{"compound": "Sc4YAl3N8", "space_group": "R3m", "method": "r²SCAN+D3(BJ)", "remark": "doubtful: it includes the strain energy of another functional's geometry", "formation energy [eV per atom]": -1.8}
{"compound": "HfZrZn2Cu2Al2", "space_group": "P-4m2", "method": "WC", "formation energy [eV per atom]": -0.3}
{"compound": "FeNiCu2", "space_group": "I-4m2", "method": "DFT-HSE06", "formation energy [eV per atom]": 0.0}
{"compound": "LiCuGa2SeS3", "space_group": "Cm", "method": "r²SCAN+D3(BJ)-ATM", "formation energy [eV per atom]": -0.9}
{"compound": "YScSeS", "space_group": "Pm", "method": "BEEF-vdW", "formation energy [eV per atom]": -1.8}
{"compound": "Hg2Zn3S2Te3", "space_group": "Imm2", "method": "r²SCAN+D3(BJ)-ATM", "formation energy [eV per atom]": -0.5}
{"compound": "In4AlGaAs4Sb2", "space_group": "P1", "method": "rev-vdW-DF2", "remark": "doubtful: it includes the strain energy of another functional's geometry", "formation energy [eV per atom]": -0.2}
{"compound": "MoCuAl2", "space_group": "P4/mmm", "method": "DFT (LDA)", "formation energy [eV per atom]": -0.2}
{"compound": "Ag2TiCrS4", "space_group": "P2/m", "method": "optB86b-vdW", "remark": "doubtful: it includes the strain energy of another functional's geometry", "formation energy [eV per atom]": -0.8}
{"compound": "MgCu2GeTe3Se", "space_group": "Cm", "method": "WC", "remark": "doubtful: it includes the strain energy of another functional's geometry", "formation energy [eV per atom]": -0.3}
{"compound": "SrAlGa4", "space_group": "P6/mmm", "method": "DFT-PBEsol", "formation energy [eV per atom]": -0.3}
{"compound": "Sc2CrN3", "space_group": "I4/mmm", "method": "DFT-PBEsol", "remark": "not the ground state", "formation energy [eV per atom]": -1.5}
{"compound": "Pt4Mg3In5", "space_group": "P-43m", "method": "DFT-HSE06", "formation energy [eV per atom]": -0.7}
{"compound": "AgCuFe2O4", "space_group": "P-6m2", "method": "optB86b-vdW", "remark": "doubtful: it includes the strain energy of another functional's geometry", "formation energy [eV per atom]": -1.1}
{"compound": "Cs2AgI", "space_group": "P4/mmm", "method": "DFT-r2SCAN", "formation energy [eV per atom]": -0.9}
{"compound": "BaSrAg4Ge2Si2", "space_group": "Amm2", "method": "r²SCAN+rVV10", "formation energy [eV per atom]": -0.3}
{"compound": "SrCuBi", "space_group": "I4_1md", "method": "DFT-PBEsol", "formation energy [eV per atom]": -0.5}
{"compound": "HfZr3GeSi", "space_group": "C2", "method": "SG4", "formation energy [eV per atom]": -0.9}
{"compound": "ordered Ta0.5Nb0.5Pd2", "space_group": "Pmmm", "method": "DFT (LDA)", "remark": "doubtful: it includes the strain energy of another functional's geometry", "formation energy [eV per atom]": -0.5}
{"compound": "Ba2PtCuN", "space_group": "P4/mmm", "method": "DFT (LDA)", "remark": "doubtful: it includes the strain energy of another functional's geometry", "formation energy [eV per atom]": -0.5}
{"compound": "nickel carbodiimide", "space_group": "Cmcm", "method": "DFT-HSE06", "formation energy [eV per atom]": -0.1}
{"compound": "Y4AsBiSb2", "space_group": "Cmmm", "method": "DFT-HSE06", "formation energy [eV per atom]": -1.4}
{"compound": "lutetium niobate", "space_group": "C2/m", "method": "DFT-r2SCAN", "formation energy [eV per atom]": -3.3}
{"compound": "La2PtSe", "space_group": "R-3m", "method": "DFT-r2SCAN", "formation energy [eV per atom]": -1.7}